cubic RbPbF3, holes by r2SCAN+SOC -> absolute Seebeck coefficient S(T = 300 K) at doping level N = 1e+18 cm⁻³ 355 uV/K, absolute Seebeck coefficient S(T = 300 K) at doping level N = 1e+19 cm⁻³ 170 uV/K, absolute Seebeck coefficient S(T = 300 K) at doping level N = 1e+20 cm⁻³ 50 uV/K
LiSiBO4 [I-4], electrons by HSE06+SOC -> absolute Seebeck coefficient S(T = 300 K) at doping level N = 1e+18 cm⁻³ -421 uV/K, absolute Seebeck coefficient S(T = 300 K) at doping level N = 1e+19 cm⁻³ -228 uV/K, absolute Seebeck coefficient S(T = 300 K) at doping level N = 1e+20 cm⁻³ -77 uV/K
Ca5SnTe6 [C2/m], holes by r2SCAN+SOC -> absolute Seebeck coefficient S(T = 300 K) at doping level N = 1e+18 cm⁻³ 636 uV/K, absolute Seebeck coefficient S(T = 300 K) at doping level N = 1e+19 cm⁻³ 439 uV/K, absolute Seebeck coefficient S(T = 300 K) at doping level N = 1e+20 cm⁻³ 250 uV/K, absolute Seebeck coefficient S(T = 300 K) at doping level N = 1e+21 cm⁻³ 92 uV/K
ordered Mg0.8Cd0.2Te [P3m1], electrons by r2SCAN+SOC -> absolute Seebeck coefficient S(T = 300 K) at doping level N = 1e+18 cm⁻³ -302 uV/K, absolute Seebeck coefficient S(T = 300 K) at doping level N = 1e+19 cm⁻³ -111 uV/K, absolute Seebeck coefficient S(T = 300 K) at doping level N = 1e+20 cm⁻³ -21 uV/K
Ca2MgO3 [Immm], holes by HSE06+SOC -> absolute Seebeck coefficient S(T = 300 K) at doping level N = 1e+18 cm⁻³ 580 uV/K, absolute Seebeck coefficient S(T = 300 K) at doping level N = 1e+19 cm⁻³ 384 uV/K, absolute Seebeck coefficient S(T = 300 K) at doping level N = 1e+20 cm⁻³ 211 uV/K, absolute Seebeck coefficient S(T = 300 K) at doping level N = 1e+21 cm⁻³ 95 uV/K
AgAlSe2 [P-4m2], holes by HSE06+SOC -> absolute Seebeck coefficient S(T = 300 K) at doping level N = 1e+18 cm⁻³ 517 uV/K, absolute Seebeck coefficient S(T = 300 K) at doping level N = 1e+19 cm⁻³ 333 uV/K, absolute Seebeck coefficient S(T = 300 K) at doping level N = 1e+20 cm⁻³ 196 uV/K, absolute Seebeck coefficient S(T = 300 K) at doping level N = 1e+21 cm⁻³ 103 uV/K
WO3 [Cmcm], holes by HSE06+SOC -> absolute Seebeck coefficient S(T = 300 K) at doping level N = 1e+18 cm⁻³ 723 uV/K, absolute Seebeck coefficient S(T = 300 K) at doping level N = 1e+19 cm⁻³ 525 uV/K, absolute Seebeck coefficient S(T = 300 K) at doping level N = 1e+20 cm⁻³ 326 uV/K, absolute Seebeck coefficient S(T = 300 K) at doping level N = 1e+21 cm⁻³ 130 uV/K
Ba5OSe4 [I4], holes by r2SCAN+SOC -> absolute Seebeck coefficient S(T = 300 K) at doping level N = 1e+18 cm⁻³ 538 uV/K, absolute Seebeck coefficient S(T = 300 K) at doping level N = 1e+19 cm⁻³ 344 uV/K, absolute Seebeck coefficient S(T = 300 K) at doping level N = 1e+20 cm⁻³ 182 uV/K, absolute Seebeck coefficient S(T = 300 K) at doping level N = 1e+21 cm⁻³ 78 uV/K
SrAu2O4 [I41/a], electrons by HSE06+SOC -> absolute Seebeck coefficient S(T = 300 K) at doping level N = 1e+18 cm⁻³ -650 uV/K, absolute Seebeck coefficient S(T = 300 K) at doping level N = 1e+19 cm⁻³ -452 uV/K, absolute Seebeck coefficient S(T = 300 K) at doping level N = 1e+20 cm⁻³ -256 uV/K, absolute Seebeck coefficient S(T = 300 K) at doping level N = 1e+21 cm⁻³ -86 uV/K
ordered AgTe0.5SeS0.5 [Cc], electrons by HSE06+SOC -> absolute Seebeck coefficient S(T = 300 K) at doping level N = 1e+18 cm⁻³ -478 uV/K, absolute Seebeck coefficient S(T = 300 K) at doping level N = 1e+19 cm⁻³ -291 uV/K, absolute Seebeck coefficient S(T = 300 K) at doping level N = 1e+20 cm⁻³ -145 uV/K, absolute Seebeck coefficient S(T = 300 K) at doping level N = 1e+21 cm⁻³ -51 uV/K
C10H16O10Zn [P-1], electrons by HSE06+SOC -> absolute Seebeck coefficient S(T = 300 K) at doping level N = 1e+18 cm⁻³ -614 uV/K, absolute Seebeck coefficient S(T = 300 K) at doping level N = 1e+19 cm⁻³ -416 uV/K, absolute Seebeck coefficient S(T = 300 K) at doping level N = 1e+20 cm⁻³ -224 uV/K, absolute Seebeck coefficient S(T = 300 K) at doping level N = 1e+21 cm⁻³ -71 uV/K
Sr4ZnRe2O12 [R-3m], electrons by r2SCAN+SOC -> absolute Seebeck coefficient S(T = 300 K) at doping level N = 1e+18 cm⁻³ -734 uV/K, absolute Seebeck coefficient S(T = 300 K) at doping level N = 1e+19 cm⁻³ -536 uV/K, absolute Seebeck coefficient S(T = 300 K) at doping level N = 1e+20 cm⁻³ -338 uV/K, absolute Seebeck coefficient S(T = 300 K) at doping level N = 1e+21 cm⁻³ -145 uV/K
alpha-MoSi2 [I4/mmm], electrons by HSE06+SOC -> absolute Seebeck coefficient S(T = 300 K) at doping level N = 1e+18 cm⁻³ 2 uV/K, absolute Seebeck coefficient S(T = 300 K) at doping level N = 1e+19 cm⁻³ 2 uV/K, absolute Seebeck coefficient S(T = 300 K) at doping level N = 1e+20 cm⁻³ 2 uV/K, absolute Seebeck coefficient S(T = 300 K) at doping level N = 1e+21 cm⁻³ 0 uV/K
ZnIn3AsSe4 [P1], holes by r2SCAN+SOC -> absolute Seebeck coefficient S(T = 300 K) at doping level N = 1e+18 cm⁻³ 486 uV/K, absolute Seebeck coefficient S(T = 300 K) at doping level N = 1e+19 cm⁻³ 296 uV/K, absolute Seebeck coefficient S(T = 300 K) at doping level N = 1e+20 cm⁻³ 139 uV/K, absolute Seebeck coefficient S(T = 300 K) at doping level N = 1e+21 cm⁻³ 48 uV/K
ordered Ba0.5Sr0.5AgP [P-3m1], electrons by HSE06+SOC -> absolute Seebeck coefficient S(T = 300 K) at doping level N = 1e+18 cm⁻³ -628 uV/K, absolute Seebeck coefficient S(T = 300 K) at doping level N = 1e+19 cm⁻³ -430 uV/K, absolute Seebeck coefficient S(T = 300 K) at doping level N = 1e+20 cm⁻³ -232 uV/K, absolute Seebeck coefficient S(T = 300 K) at doping level N = 1e+21 cm⁻³ -56 uV/K
BiGaO3 [Pcca], holes by r2SCAN+SOC -> absolute Seebeck coefficient S(T = 300 K) at doping level N = 1e+18 cm⁻³ 615 uV/K, absolute Seebeck coefficient S(T = 300 K) at doping level N = 1e+19 cm⁻³ 418 uV/K, absolute Seebeck coefficient S(T = 300 K) at doping level N = 1e+20 cm⁻³ 232 uV/K, absolute Seebeck coefficient S(T = 300 K) at doping level N = 1e+21 cm⁻³ 93 uV/K
Zn2OS [I-42d], holes by r2SCAN+SOC -> absolute Seebeck coefficient S(T = 300 K) at doping level N = 1e+18 cm⁻³ 555 uV/K, absolute Seebeck coefficient S(T = 300 K) at doping level N = 1e+19 cm⁻³ 360 uV/K, absolute Seebeck coefficient S(T = 300 K) at doping level N = 1e+20 cm⁻³ 187 uV/K, absolute Seebeck coefficient S(T = 300 K) at doping level N = 1e+21 cm⁻³ 84 uV/K
Ba2SiP2 [P2_1/c], holes by r2SCAN+SOC (remark: The undoped crystal's own electrons and holes change the coefficient by 10 μV/K or more up to 10¹⁸ per cm³ at 600 K and up to 10¹⁹ at 900 K, and the second set's often at heavier doping and lower temperature too. Those values, of which some even have their sign reversed, hang on the gap, and on giving electrons and holes the same relaxation time. r2SCAN usually makes a gap too narrow. HSE06 gives these bands a gap of 0.80 eV) -> absolute Seebeck coefficient S(T = 300 K) at doping level N = 1e+18 cm⁻³ 453 uV/K, absolute Seebeck coefficient S(T = 300 K) at doping level N = 1e+19 cm⁻³ 261 uV/K, absolute Seebeck coefficient S(T = 300 K) at doping level N = 1e+20 cm⁻³ 104 uV/K, absolute Seebeck coefficient S(T = 300 K) at doping level N = 1e+21 cm⁻³ 52 uV/K
AgHg2AlS4 [I-42m], holes by HSE06+SOC -> absolute Seebeck coefficient S(T = 300 K) at doping level N = 1e+18 cm⁻³ 703 uV/K, absolute Seebeck coefficient S(T = 300 K) at doping level N = 1e+19 cm⁻³ 505 uV/K, absolute Seebeck coefficient S(T = 300 K) at doping level N = 1e+20 cm⁻³ 309 uV/K, absolute Seebeck coefficient S(T = 300 K) at doping level N = 1e+21 cm⁻³ 132 uV/K
calcite CaCO3, holes by HSE06+SOC -> absolute Seebeck coefficient S(T = 300 K) at doping level N = 1e+18 cm⁻³ 763 uV/K, absolute Seebeck coefficient S(T = 300 K) at doping level N = 1e+19 cm⁻³ 564 uV/K, absolute Seebeck coefficient S(T = 300 K) at doping level N = 1e+20 cm⁻³ 367 uV/K, absolute Seebeck coefficient S(T = 300 K) at doping level N = 1e+21 cm⁻³ 177 uV/K
LiTa3O8 [C2/c], electrons by r2SCAN+SOC -> absolute Seebeck coefficient S(T = 300 K) at doping level N = 1e+18 cm⁻³ -603 uV/K, absolute Seebeck coefficient S(T = 300 K) at doping level N = 1e+19 cm⁻³ -406 uV/K, absolute Seebeck coefficient S(T = 300 K) at doping level N = 1e+20 cm⁻³ -214 uV/K, absolute Seebeck coefficient S(T = 300 K) at doping level N = 1e+21 cm⁻³ -62 uV/K
K2Se2O7 [C2/c], electrons by r2SCAN+SOC -> absolute Seebeck coefficient S(T = 300 K) at doping level N = 1e+18 cm⁻³ -456 uV/K, absolute Seebeck coefficient S(T = 300 K) at doping level N = 1e+19 cm⁻³ -262 uV/K, absolute Seebeck coefficient S(T = 300 K) at doping level N = 1e+20 cm⁻³ -99 uV/K, absolute Seebeck coefficient S(T = 300 K) at doping level N = 1e+21 cm⁻³ -23 uV/K
Ba2SrUO6 [P21/c], electrons by r2SCAN+SOC (remark: The electrons are so heavy that they may hop rather than move in bands, which the calculation assumes) -> absolute Seebeck coefficient S(T = 300 K) at doping level N = 1e+18 cm⁻³ -798 uV/K, absolute Seebeck coefficient S(T = 300 K) at doping level N = 1e+19 cm⁻³ -599 uV/K, absolute Seebeck coefficient S(T = 300 K) at doping level N = 1e+20 cm⁻³ -400 uV/K, absolute Seebeck coefficient S(T = 300 K) at doping level N = 1e+21 cm⁻³ -197 uV/K
Li2Nb4O11 [C2/m], electrons by r2SCAN+SOC -> absolute Seebeck coefficient S(T = 300 K) at doping level N = 1e+18 cm⁻³ -608 uV/K, absolute Seebeck coefficient S(T = 300 K) at doping level N = 1e+19 cm⁻³ -410 uV/K, absolute Seebeck coefficient S(T = 300 K) at doping level N = 1e+20 cm⁻³ -212 uV/K, absolute Seebeck coefficient S(T = 300 K) at doping level N = 1e+21 cm⁻³ -46 uV/K
AuAlS2 [R-3m], electrons by r2SCAN+SOC -> absolute Seebeck coefficient S(T = 300 K) at doping level N = 1e+18 cm⁻³ -458 uV/K, absolute Seebeck coefficient S(T = 300 K) at doping level N = 1e+19 cm⁻³ -264 uV/K, absolute Seebeck coefficient S(T = 300 K) at doping level N = 1e+20 cm⁻³ -97 uV/K, absolute Seebeck coefficient S(T = 300 K) at doping level N = 1e+21 cm⁻³ -23 uV/K
MgSi2B12 [Pnma], holes by r2SCAN+SOC -> absolute Seebeck coefficient S(T = 300 K) at doping level N = 1e+18 cm⁻³ 642 uV/K, absolute Seebeck coefficient S(T = 300 K) at doping level N = 1e+19 cm⁻³ 443 uV/K, absolute Seebeck coefficient S(T = 300 K) at doping level N = 1e+20 cm⁻³ 244 uV/K, absolute Seebeck coefficient S(T = 300 K) at doping level N = 1e+21 cm⁻³ 62 uV/K
BaSi7P10 [P1], electrons by HSE06+SOC -> absolute Seebeck coefficient S(T = 300 K) at doping level N = 1e+18 cm⁻³ -411 uV/K, absolute Seebeck coefficient S(T = 300 K) at doping level N = 1e+19 cm⁻³ -226 uV/K, absolute Seebeck coefficient S(T = 300 K) at doping level N = 1e+20 cm⁻³ -108 uV/K, absolute Seebeck coefficient S(T = 300 K) at doping level N = 1e+21 cm⁻³ -34 uV/K
SnS2 [R-3m], electrons by HSE06+SOC -> absolute Seebeck coefficient S(T = 300 K) at doping level N = 1e+18 cm⁻³ -559 uV/K, absolute Seebeck coefficient S(T = 300 K) at doping level N = 1e+19 cm⁻³ -362 uV/K, absolute Seebeck coefficient S(T = 300 K) at doping level N = 1e+20 cm⁻³ -175 uV/K, absolute Seebeck coefficient S(T = 300 K) at doping level N = 1e+21 cm⁻³ -43 uV/K
YAl3N4 [Cm], electrons by r2SCAN+SOC -> absolute Seebeck coefficient S(T = 300 K) at doping level N = 1e+18 cm⁻³ -335 uV/K, absolute Seebeck coefficient S(T = 300 K) at doping level N = 1e+19 cm⁻³ -153 uV/K, absolute Seebeck coefficient S(T = 300 K) at doping level N = 1e+20 cm⁻³ -42 uV/K
Rb2Se3 [Cmc2_1], electrons by r2SCAN+SOC (remark: The undoped crystal's own electrons and holes change the coefficient by 10 μV/K or more up to 10¹⁸ per cm³ at 900 K, and the second set's often at heavier doping and lower temperature too. Those values hang on the gap, and on giving electrons and holes the same relaxation time. r2SCAN usually makes a gap too narrow. HSE06 gives these bands a gap of 1.55 eV) -> absolute Seebeck coefficient S(T = 300 K) at doping level N = 1e+18 cm⁻³ -469 uV/K, absolute Seebeck coefficient S(T = 300 K) at doping level N = 1e+19 cm⁻³ -274 uV/K, absolute Seebeck coefficient S(T = 300 K) at doping level N = 1e+20 cm⁻³ -108 uV/K, absolute Seebeck coefficient S(T = 300 K) at doping level N = 1e+21 cm⁻³ -20 uV/K
Ba2NbN3 [C2/c], electrons by HSE06+SOC -> absolute Seebeck coefficient S(T = 300 K) at doping level N = 1e+18 cm⁻³ -517 uV/K, absolute Seebeck coefficient S(T = 300 K) at doping level N = 1e+19 cm⁻³ -320 uV/K, absolute Seebeck coefficient S(T = 300 K) at doping level N = 1e+20 cm⁻³ -139 uV/K, absolute Seebeck coefficient S(T = 300 K) at doping level N = 1e+21 cm⁻³ -35 uV/K
maleevite (BaSi2B2O8), holes by r2SCAN+SOC (remark: The holes are so heavy that they may hop rather than move in bands, which the calculation assumes) -> absolute Seebeck coefficient S(T = 300 K) at doping level N = 1e+18 cm⁻³ 761 uV/K, absolute Seebeck coefficient S(T = 300 K) at doping level N = 1e+19 cm⁻³ 562 uV/K, absolute Seebeck coefficient S(T = 300 K) at doping level N = 1e+20 cm⁻³ 364 uV/K, absolute Seebeck coefficient S(T = 300 K) at doping level N = 1e+21 cm⁻³ 162 uV/K